Simulation summary

4H-silicon carbide (space group P6_3mc), W_i defect, 4H polytype, charge +1, spin 1/2, about C3v symmetry, nucleus: Si with 4 C at 1.77 to 2.05 Å and 1 W at 2.21 Å, 2.21 Å from the atom with the most spin, mean of 3 alike by HSE06 (remark: the isotropic part lacks core polarization) -> isotropic ²⁹Si hyperfine parameter A_iso 13.0 MHz, anisotropic part b of the silicon-29 hyperfine interaction (where A∥ = a + 2b) -1.58 MHz
reaction NiCp(NO)* → Ni(Cp)* + NO* on Ni(111) by optB88-vdW//rev-vdW-DF2 (remark: the same calculation in rev-vdW-DF2 missed its lab check) -> ETS − EIS, with the adsorbed reactant as initial state 0.44 eV, TS energy vs. gas-phase reactant -1.79 eV
clean W(110) surface, reaction SiMe3(NHSiMe3) → hmds* + H* (by N-H scission; SiMe3(NHSiMe3) = hexamethyldisilazane), cell footprint 1.13 nm² by r²SCAN+rVV10 (remark: not checked against measurements) -> energy of the adsorbed products relative to the separated reactants, with surface annealing -1.72 eV
NbF5 + SiH2Cl2 → NbClF4 + SiH2ClF (gas-phase ligand exchange) by CCSD(T)//ωB97X-D3(BJ) (remark: not checked against measurements; its basis overbinds saddles with such heavy atoms, so the barrier is probably too low) -> enthalpy of the singlet transition state relative to the separated reactants at 298 K 39.0 kJ mol⁻¹
Cu (space group Fm-3m), neutral Cu vacancy by RPBE on r²SCAN geometries (remark: not checked against measurements) -> defect formation energy 0.96 eV
cubic carbon (space group Fd-3m), aluminum replacing carbon at the intrinsic stacking fault on the (111) plane, charge state -1 by r²SCAN (VASP) (remark: not checked against measurements) -> segregation energy at the site closest to the fault plane (negative = bound) -0.603 eV
P42/nmc-phase ZrO2 whose cation sites are 6.25% Sc and whose O sites are 1.56% vacant, the vacancies compensating the dopant, epitaxially strained to the (001) plane of the polar phase at -2% biaxial strain, in its own lowest-energy orientation, single Zr30Sc2O63 SQS by r²SCAN+rVV10 -> CN_eff(Sc) 6.3, average bond length of Sc 2.136 Å, CN_eff(Zr) 6.9, average bond length of Zr 2.151 Å, CN_eff(O) 3.5, average bond length of O 2.150 Å
O2 interstitial in amorphous In-Zn oxide with a cation ratio of In:Zn = 5:1, at a site beside a void where it rests at charge 0 as a triplet O2 molecule, with O bonded to In at 2.64 Å, and O bonded to In at 2.47 Å, Fermi level at the conduction band minimum, against O2 gas by HISS (remark: a learned potential made the glass; not checked against measurements, and a related check on crystals missed; without dispersion; one site in one model) -> formation energy in charge state 0 0.86 eV, formation energy in charge state -1 -0.25 eV